Formula, Symmetry, Theory, Shear elastic modulus [GPa], Young's modulus (Y) [GPa]
Cu2SiTeSe2, #44, r²SCAN, 31, 80
Ba2MgTiO5, #46, r²SCAN+U, 47, 117
MgTiV(PO4)3, #161, r²SCAN+U, 60, 157
TbGa3, #194, r²SCAN, 48, 120